tetradymite-type Sb2SeTe2 (R-3m), sheet, 1 layer by HSE03 => electron affinity (EA) 4.18 eV
B2 CsI, (110) face, slab thickness = 13.2 Å by PBE+rVV10L => electron affinity (EA) 1.71 eV; vs observed: CsI (Pm-3m): electron affinity 0.1 eV